1. adsorbed CH$_{3}$C on Al/Ru-terminated RuAl(110): rev-vdW-DF2 d$_{min}$(C–Ru), adsorbate C to surface Ru 1.94 Å, d$_{min}$(C–Al), adsorbate C to surface Al 2.49 Å, length of the C–C bond in the adsorbed state 1.50 Å, d(C–H) in the adsorbate 1.10 Å